GGA-PBEsol predicts that a neutral Si vacancy defect (site 1 of 3) in Zr$_2$RhPt$_3$Si$_4$ (#115) (40-atom cell, from the pure elements) has an E$_f$ of 2.10 eV.
GGA-PBEsol gives a neutral Pt-on-Pd antisite (site 1 of 2) in CrPtPd$_6$ (#123) (32-atom cell, from the pure elements) an E$_f$ of -0.17 eV.
SevenNet-0 (machine-learned potential) gives a neutral Sc vacancy defect in ScPtPdZn (#119) (32-atom cell, from the pure elements) an E$_f$ of 3.06 eV.
r2SCAN+rVV10 predicts that a neutral Se vacancy defect (site 5 of 7) in ordered Hf$_{0.5}$Zr$_{0.5}$S$_{0.25}$Se$_{1.75}$ (#156) (48-atom cell, from the pure elements) has an E$_f$ of 4.23 eV.
HSE06 hybrid DFT gives a neutral Re-on-Se antisite (site 2 of 4) in Nb$_2$MoReSe$_8$ (#25) (24-atom cell, from the pure elements) (remark: doubtful: it includes the strain energy of another functional's geometry) an E$_f$ of 4.44 eV.
r2SCAN meta-GGA gives a neutral native In interstitial in La$_3$RhPt$_2$In$_3$ (#157) (27-atom cell, from the pure elements) (remark: doubtful: a label or description may not fit the structure that was computed) an E$_f$ of 2.25 eV.
GGA-PBEsol gives a neutral Ga-on-Al antisite (site 5 of 5) in GaAl5P2As4 (P3m1) (48-atom cell, from the pure elements) an E$_f$ of 0.34 eV.
GGA-PBEsol gives a neutral O vacancy in HfZrO (P3m1) (27-atom cell, from the pure elements) an E$_f$ of 5.23 eV.
GGA-PBEsol gives a neutral Mg vacancy defect in MgMnSi (#129) (24-atom cell, from the pure elements) an E$_f$ of 2.11 eV.
GGA-PBEsol gives a neutral Sr vacancy defect in SrCuCrS$_3$ (#11) (24-atom cell, from the pure elements) an E$_f$ of 4.33 eV.
r2SCAN+D3(BJ) gives a neutral S-on-Ti antisite (site 2 of 2) in ZrTi4S10 (P-3m1) (45-atom cell, from the pure elements) an E$_f$ of 5.82 eV.
PET-OMat-S (machine-learned potential) predicts that a neutral Pt vacancy defect (5-fold site) in Zr$_2$RuPt$_3$Si$_4$ (#115) (30-atom cell, from the pure elements) has an E$_f$ of 2.82 eV.
PET-MAD-S 1.6 (machine-learned potential) predicts that a neutral Te interstitial in Hg2Zn5Te7 (I-4m2) (28-atom cell, from the pure elements) has an E$_f$ of 1.62 eV.
r2SCAN meta-GGA gives a neutral O vacancy (next to 2 Mg and 4 Zn) in MgZn3O4 (P21/m) (32-atom cell, from the pure elements) an E$_f$ of 5.30 eV.
PET-OMat-S (machine-learned potential) predicts that a neutral Sb vacancy defect (site 1 of 4) in In$_5$Al$_2$Sb$_7$ (#44) (28-atom cell, from the pure elements) has an E$_f$ of 2.23 eV.
vdW-DF2 predicts that a neutral native Rh interstitial in La$_6$RuIr$_2$Rh (#146) (30-atom cell, from the pure elements) (remark: doubtful: it includes the strain energy of another functional's geometry) has an E$_f$ of -0.89 eV.
r2SCAN+rVV10 gives a neutral Cr vacancy defect in CrNi$_2$ (#139) (27-atom cell, Ni-rich) (remark: doubtful: it includes the strain energy of another functional's geometry) an E$_f$ of 2.17 eV.
BEEF-vdW predicts that a neutral Zn-on-As antisite in CsZnAs (P63/mmc) (24-atom cell, from the pure elements) (remark: doubtful: it includes the strain energy of another functional's geometry) has an E$_f$ of 2.15 eV.
GGA-PBEsol predicts that a neutral Sn vacancy defect in ZrRu$_2$Sn (#225) (32-atom cell, from the pure elements) has an E$_f$ of 5.48 eV.
HSE06 hybrid DFT predicts that a neutral H interstitial in KIBr$_6$ (#2) (24-atom cell, from the pure elements) (remark: doubtful: it includes the strain energy of another functional's geometry) has an E$_f$ of 0.51 eV.
r2SCAN+SOC gives a neutral Al-on-Ag antisite (site 3 of 4) in Ag$_8$Al$_3$ (#12) (33-atom cell, Al-rich) (remark: doubtful: it includes the strain energy of another functional's geometry) an E$_f$ of -0.03 eV.
vdW-DF3-opt2 predicts that a neutral W vacancy defect (next to 6 Te) in W$_3$Se$_2$Te$_4$ (#187) (36-atom cell, from the pure elements) has an E$_f$ of 2.09 eV.
BEEF-vdW gives a neutral Ba vacancy defect (14-fold site) in Ba$_4$SrGaAl$_5$ (#187) (33-atom cell, from the pure elements) (remark: doubtful: it includes the strain energy of another functional's geometry) an E$_f$ of 1.50 eV.
HSE06 hybrid DFT predicts that a neutral Al vacancy defect (next to 4 P) in GaAl$_5$P$_3$Sb$_3$ (#25) (24-atom cell, from the pure elements) (remark: doubtful: it includes the strain energy of another functional's geometry) has an E$_f$ of 5.07 eV.
PET-OMat-S (machine-learned potential) predicts that a neutral Ge vacancy defect in Cs$_2$GeAs$_2$ (#72) (30-atom cell, from the pure elements) has an E$_f$ of 3.14 eV.
GGA-PBEsol predicts that a neutral Sc vacancy defect in Sc$_2$PdCu (#123) (32-atom cell, from the pure elements) has an E$_f$ of 2.40 eV.
GGA-PBEsol predicts that a neutral S vacancy defect (site 1 of 2) in Ge$_7$S$_2$SeTe$_4$ (#8) (42-atom cell, from the pure elements) has an E$_f$ of 2.24 eV.
HSE06 hybrid DFT gives a neutral B vacancy defect in Ti$_3$Co$_5$B$_2$ (#127) (40-atom cell, from the pure elements) (remark: doubtful: it includes the strain energy of another functional's geometry) an E$_f$ of 1.76 eV.
MACE-MPA-0 (machine-learned potential) gives a neutral Zr vacancy defect in Zr$_2$Ta$_2$WC$_5$ (#12) (30-atom cell, from the pure elements) an E$_f$ of 5.09 eV.
GGA-PBEsol gives a neutral native Al interstitial in Pd$_5$Al$_3$ (#193) (32-atom cell, Al-rich) an E$_f$ of -1.14 eV.
SCAN+rVV10 predicts that a neutral Al vacancy defect (site 1 of 3) in ordered In$_{0.25}$Al$_{0.75}$P$_{0.25}$As$_{0.75}$ (#156) (32-atom cell, from the pure elements) (remark: doubtful: it includes the strain energy of another functional's geometry) has an E$_f$ of 4.55 eV.
HSE06 hybrid DFT predicts that a neutral Pd-on-Sn antisite in YPd$_5$Sn (#123) (28-atom cell, from the pure elements) (remark: doubtful: it includes the strain energy of another functional's geometry) has an E$_f$ of 3.20 eV.